formula, system, theory, remark, position of the 0/-1 defect level above the bixbyite In2O3 valence band maximum [eV], position of the -1/-2 defect level above the bixbyite In2O3 valence band maximum [eV]
near-interface oxygen interstitial in a-Al2O3/bixbyite-In2O3(001), "1.9 Å into the amorphous Al2O3 from interface 2, bonded to 2 Al + 1 In at charge +2, bonded to 4 Al at charge -2", HISS, one site in one model; a metastable level in HSE06; the glass itself may hold the carrier; the defect moves or rebonds away from this site; its depth differs with its charge; the same calculation in HSE06 missed its lab check, 3.04, 2.98